Calculations on Sr(ClO4)2·4H2O (space group P-1) with r²SCAN+rVV10 yield an elastic constant C$_{11}$ of 44.7 GPa, an elastic constant C$_{12}$ of 30.0 GPa, an elastic constant C$_{13}$ of 14.3 GPa, an elastic constant C$_{22}$ of 43.3 GPa, an elastic constant C$_{23}$ of 18.6 GPa and an elastic constant C$_{33}$ of 33.3 GPa. With r2SCAN, we obtain for benavidesite (MnPb$_4$Sb$_6$S$_{14}$) an elastic constant C$_{44}$ of 19.7 GPa, an elastic constant C$_{55}$ of 17.6 GPa, an elastic constant C$_{66}$ of 9.2 GPa, an elastic constant C$_{15}$ of 5.2 GPa, an elastic constant C$_{25}$ of 1.6 GPa and an elastic constant C$_{35}$ of 0.0 GPa. Calculations on anti-PbCl2-type Cs$_2$S with r²SCAN+rVV10 yield an elastic constant C$_{44}$ of 7.2 GPa, an elastic constant C$_{55}$ of 8.1 GPa and an elastic constant C$_{66}$ of 10.4 GPa. Calculations on ZrMn$_6$Fe$_6$ intermetallic (space group Cm, no. 8) with r2SCAN yield an elastic constant C$_{11}$ of 206 GPa, an elastic constant C$_{12}$ of 58.7 GPa, an elastic constant C$_{13}$ of 75.3 GPa, an elastic constant C$_{22}$ of 245 GPa, an elastic constant C$_{23}$ of 47.0 GPa and an elastic constant C$_{33}$ of 210 GPa. With r2SCAN, we obtain for LaCoGe$_3$ (lanthanum cobalt germanide) (space group I4mm, no. 107) an elastic constant C$_{11}$ of 189 GPa, an elastic constant C$_{12}$ of 61.3 GPa, an elastic constant C$_{13}$ of 62.0 GPa, an elastic constant C$_{33}$ of 180 GPa, an elastic constant C$_{44}$ of 54.4 GPa and an elastic constant C$_{66}$ of 64.8 GPa. With r2SCAN, we obtain for La$_2$AuZn$_2$ intermetallic (space group C2/m, no. 12) an elastic constant C$_{11}$ of 70.1 GPa, an elastic constant C$_{12}$ of 44.4 GPa, an elastic constant C$_{13}$ of 34.6 GPa, an elastic constant C$_{22}$ of 99.8 GPa, an elastic constant C$_{23}$ of 44.2 GPa and an elastic constant C$_{33}$ of 79.3 GPa. Calculations on Sc3Pd4 (space group R-3) with r2SCAN yield an elastic constant C$_{11}$ of 156 GPa, an elastic constant C$_{12}$ of 107 GPa, an elastic constant C$_{13}$ of 93.6 GPa, an elastic constant C$_{33}$ of 196 GPa, an elastic constant C$_{44}$ of 24.5 GPa and an elastic constant C$_{14}$ of 0.8 GPa. With r2SCAN, we obtain for La$_3$FeSn intermetallic (space group Pm-3m, no. 221) an elastic constant C$_{11}$ of 92.4 GPa, an elastic constant C$_{12}$ of 38.5 GPa and an elastic constant C$_{44}$ of 39.5 GPa. Calculations on FePtCu2 (space group I-4m2) with r2SCAN yield an elastic constant C$_{11}$ of 235 GPa, an elastic constant C$_{12}$ of 160 GPa, an elastic constant C$_{13}$ of 168 GPa, an elastic constant C$_{33}$ of 242 GPa, an elastic constant C$_{44}$ of 93.3 GPa and an elastic constant C$_{66}$ of 87.4 GPa. With r²SCAN+U, we obtain for RbTiP2O7 (space group P21/c) an elastic constant C$_{46}$ of -0.2 GPa. Calculations on Hf$_2$ZrTiN$_4$ (hafnium zirconium titanium nitride) (space group P2/m, no. 10) with r2SCAN yield an elastic constant C$_{44}$ of 198 GPa, an elastic constant C$_{55}$ of 198 GPa, an elastic constant C$_{66}$ of 166 GPa, an elastic constant C$_{15}$ of -42.8 GPa, an elastic constant C$_{25}$ of 39.4 GPa and an elastic constant C$_{35}$ of -0.8 GPa. Calculations on Ni$_{10}$SnP$_3$ (nickel tin phosphide) (space group P-3m1, no. 164) with r2SCAN yield an elastic constant C$_{11}$ of 292 GPa, an elastic constant C$_{12}$ of 168 GPa, an elastic constant C$_{13}$ of 168 GPa, an elastic constant C$_{33}$ of 268 GPa, an elastic constant C$_{44}$ of 61.3 GPa and an elastic constant C$_{14}$ of 11.1 GPa. With r²SCAN+rVV10, we obtain for La$_8$SnBi$_5$ intermetallic (space group I-4, no. 82) an elastic constant C$_{11}$ of 104 GPa, an elastic constant C$_{12}$ of 28.2 GPa, an elastic constant C$_{13}$ of 28.3 GPa, an elastic constant C$_{33}$ of 102 GPa, an elastic constant C$_{44}$ of 22.3 GPa and an elastic constant C$_{66}$ of 22.8 GPa. With r²SCAN+rVV10, we obtain for La4AuAsSe2 (space group P2/m) an elastic constant C$_{46}$ of 14.6 GPa. With r²SCAN+rVV10, we obtain for SnSe$_2$ (tin selenide) (space group Ibam, no. 72) (remark: elastically unstable) an elastic constant C$_{44}$ of 2.0 GPa, an elastic constant C$_{55}$ of -1.4 GPa and an elastic constant C$_{66}$ of 11.7 GPa. With r2SCAN, we obtain for Sc$_3$SnB (scandium tin boride) (space group Pm-3m, no. 221) an elastic constant C$_{11}$ of 206 GPa, an elastic constant C$_{12}$ of 28.9 GPa and an elastic constant C$_{44}$ of 66.8 GPa. Calculations on Sb2S3 (space group P-1) with r²SCAN+rVV10 yield an elastic constant C$_{24}$ of 0.3 GPa, an elastic constant C$_{25}$ of 1.6 GPa, an elastic constant C$_{26}$ of 1.5 GPa, an elastic constant C$_{34}$ of -3.0 GPa, an elastic constant C$_{35}$ of 0.0 GPa and an elastic constant C$_{36}$ of 2.4 GPa. Calculations on Rh$_2$BaB$_2$N (space group I4/mmm, no. 139) with r2SCAN yield an elastic constant C$_{11}$ of 204 GPa, an elastic constant C$_{12}$ of 190 GPa, an elastic constant C$_{13}$ of 103 GPa, an elastic constant C$_{33}$ of 341 GPa, an elastic constant C$_{44}$ of 67.6 GPa and an elastic constant C$_{66}$ of 140 GPa. Calculations on C16H12N2O6Zn (space group P-1) with r²SCAN+rVV10 yield an elastic constant C$_{11}$ of 23.0 GPa, an elastic constant C$_{12}$ of 15.4 GPa, an elastic constant C$_{13}$ of 19.1 GPa, an elastic constant C$_{22}$ of 34.0 GPa, an elastic constant C$_{23}$ of 18.2 GPa and an elastic constant C$_{33}$ of 42.6 GPa. Calculations on SnI$_4$O$_{12}$ (space group P-1, no. 2) with r²SCAN+rVV10 yield an elastic constant C$_{24}$ of -12.2 GPa, an elastic constant C$_{25}$ of 1.7 GPa, an elastic constant C$_{26}$ of -3.8 GPa, an elastic constant C$_{34}$ of -13.8 GPa, an elastic constant C$_{35}$ of -5.5 GPa and an elastic constant C$_{36}$ of -1.7 GPa. With r²SCAN+rVV10, we obtain for C$_4$H$_8$N$_{10}$O$_4$ (space group P2$_1$/c, no. 14) an elastic constant C$_{44}$ of 24.0 GPa, an elastic constant C$_{55}$ of 17.8 GPa, an elastic constant C$_{66}$ of 12.7 GPa, an elastic constant C$_{15}$ of -6.6 GPa, an elastic constant C$_{25}$ of -21.3 GPa and an elastic constant C$_{35}$ of -15.5 GPa. Calculations on LaRh2Al2 (space group I4/mmm) with r2SCAN yield an elastic constant C$_{11}$ of 168 GPa, an elastic constant C$_{12}$ of 90.7 GPa, an elastic constant C$_{13}$ of 83.9 GPa, an elastic constant C$_{33}$ of 193 GPa, an elastic constant C$_{44}$ of 34.1 GPa and an elastic constant C$_{66}$ of 45.5 GPa. Calculations on Pd$_9$InSb$_2$ (palladium indium antimonide) (space group P4/mmm, no. 123) with r2SCAN yield an elastic constant C$_{11}$ of 221 GPa, an elastic constant C$_{12}$ of 129 GPa, an elastic constant C$_{13}$ of 135 GPa, an elastic constant C$_{33}$ of 216 GPa, an elastic constant C$_{44}$ of 65.0 GPa and an elastic constant C$_{66}$ of 56.1 GPa. Calculations on Al$_{11}$O$_{15}$N (space group P1, no. 1) with r2SCAN yield an elastic constant C$_{44}$ of 177 GPa, an elastic constant C$_{55}$ of 165 GPa, an elastic constant C$_{66}$ of 85.0 GPa, an elastic constant C$_{14}$ of -0.6 GPa, an elastic constant C$_{15}$ of 20.9 GPa and an elastic constant C$_{16}$ of 1.0 GPa.